Simulation summary

| formula | symmetry | method | magnetic moment per atom [μB/atom] |
|---|---|---|---|
| Cs3BiCl6 | P21/c | GGA-PBE | 0.00 |